DFT results

Q: What does r2SCAN ΔSCF give for the V_Al–La_Al complex in α-aluminum(III) oxide in R-3c, rhombohedral (charge -3, atom: O with 2 Al at 1.72 to 1.80 Å and 1 La at 2.06 Å, 2.0 Å from the defect) (remark: such values missed their lab check)?
A: The O 1s binding energy shift with respect to the pristine bulk is -2.61 eV, the initial-state O 1s binding-energy shift with respect to the pristine crystal is -2.50 eV and the final-state contribution to the O 1s core-level shift relative to the perfect crystal is -0.11 eV.

Task: estimate the r2SCAN ΔSCF result for an O atom (neighbours Ga at 1.88 Å (which has 4 O), In at 2.22 Å (5 O), In at 2.26 Å (5 O); 3.93 Å from the defect) at an O vacancy holding one H (charge +1; as H on metal; the missing O was bonded to 4 In; nearest metals In at 2.0 Å, In at 2.3 Å, In at 2.4 Å, In at 2.5 Å and In at 3.3 Å) in amorphous indium-gallium oxide (2:1 In:Ga) (remark: not checked against measurements; a learned potential made the glass; includes a lasting rearrangement of the glass; without the cell's charged background, about 0.2 eV higher per unit of positive charge).
Answer: O 1s core-level shift (CLS) from the mean O binding energy in the pristine film -0.30 eV

Q: What does PBEsol ΔSCF on r2SCAN+rVV10 geometries give for an O atom (in O4Ru; bonded to Ru, and to Si of the surface; O-Ru 2.04 Å, O-surface Si 1.60 Å; one of 2 alike) of reacted RuO4 (inserted into a surface Si-Si bond) on unpassivated silicon (100) in the p(2×2) tilted-dimer structure (coverage 0.85 × 10¹⁴ cm⁻²) (remark: not checked against measurements; other products may be lower)?
A: The O 1s XPS chemical shift referenced to the O atom bonded to Ru in the free RuO4 molecule is -4.64 eV.

Q: What does PBEsol ΔSCF on r2SCAN geometries give for an O atom (bonded to 1 Al at 1.90 Å and 2 Hf at 2.00 to 2.12 Å; 2.7 Å from the defect's centre; 1.9 Å into the monoclinic HfO2(001) from the electrode's outer plane) at a Ti vacancy (in the electrode's outer plane) in a stack of monoclinic-phase HfO2(001) capacitor with Ti3AlC(001) electrodes (remark: atoms' shifts narrowly missed their lab check; one small model of the interface; atoms move off their sites; the stack's own moments are left out)?
A: The O 1s BE shift vs. the same atom without the defect is 0.26 eV, the initial-state part of the defect-induced O 1s BE shift (same atom, with vs. without the defect) is 0.14 eV and the final-state relaxation contribution to the O 1s BE shift vs. the same atom with no defect is 0.12 eV.

Q: What does HSE06 ΔSCF give for an O atom (bonded to 2 Si at 1.62 to 1.63 Å with an angle of 143°; 5.2 Å from the defect's centre; 4.5 Å into the amorphous SiO2 from the other interface) at an O vacancy (charge 0; 4.6 Å into the amorphous SiO2 from the interface) in a stack of orthorhombic Hf0.5Zr0.5O2(100)/amorphous SiO2 stack (remark: atoms' shifts narrowly missed their lab check; one small model of the interface; the alloy is an ordered stand-in; includes this model's interface dipole)?
A: The O 1s core-level shift vs. the average line in pristine orthorhombic Hf0.5Zr0.5O2 is 1.68 eV.

Task: estimate the HSE06 ΔSCF on r2SCAN+rVV10 geometries result for an O atom (bonded to C, and to Hf of the surface; accepting an H bond from O) of intact adsorbed acetylacetone (enol) on aminated m-HfO2(001) surface with bridging NH2 and bridging OH coverages of 3.8 and 3.8 nm⁻², respectively (coverage 0.95 × 10¹⁴ cm⁻²) (remark: not checked against measurements; the surface is metastable, as it has a lower form; at best metastable, as a reacted form is lower).
Answer: O 1s XPS chemical shift from O bound to C in gas-phase acetylacetone (Hacac) -0.34 eV

Q: What does r2SCAN ΔSCF give for an O atom (of a hydroxyl; neighbours Zn at 2.01 Å (which has 4 O), Ga at 2.03 Å (5 O), Zn at 2.12 Å (4 O); H at 0.992 Å; 0.99 Å from the defect) at interstitial H (charge +1; as a hydroxyl; nearest metals Ga at 2.4 Å, Zn at 2.4 Å, Zn at 2.6 Å, In at 2.6 Å and In at 2.7 Å) in a-In–Ga–Zn–O with cation ratio In:Ga:Zn = 3:2:1 (remark: a learned potential made the glass; without the cell's charged background, about 0.2 eV higher per unit of positive charge)?
A: The O 1s core-level shift (CLS) from the mean O binding energy in the pristine film is 0.88 eV.

Q: What does HSE06 ΔSCF on r2SCAN geometries give for an O atom (neighbours Zn at 1.94 Å (which has 4 O), In at 2.14 Å (5 O), In at 2.19 Å (6 O), Zn at 2.50 Å (4 O); 2.73 Å from the defect) at interstitial H (charge -1; as H on metal; nearest metals Zn at 1.6 Å, Zn at 1.7 Å, Zn at 3.2 Å, Zn at 3.2 Å and Zn at 3.2 Å) in amorphous In-Zn oxide (In:Zn = 1:2) (remark: not checked against measurements; a learned potential made the glass; usually not the lowest form at this charge; without the cell's charged background, about 0.2 eV higher per unit of positive charge)?
A: The O 1s core-level shift (CLS) from the mean O binding energy in the pristine film is -0.44 eV.